First-principles data

GGA-PBEsol predicts that the (100) surface of ZrTiSn [P4/nmm] (9.9 Å film) has a surface energy of 2.0 J/m2. rMS-RPBEl gives the (100) surface plane of monoclinic Cr3 O8 Zn2 [C2/m] (4.7-Å-thick slab) (remark: doubtful: it includes the strain energy of another functional's geometry) a surface energy of 0.5 J/m2. PET-OMAD-S (machine-learned potential) gives the (100) surface plane of tetragonal C1 N1 Ti2 W2 [I-4m2] (8.4-Å-thick slab) a surface energy of 2.3 J/m2. r²SCAN predicts that the (100) surface plane of orthorhombic Ba1 O5 Rh1 Sr2 [Immm] (5.7-Å-thick slab) has a surface energy of 1.2 J/m2.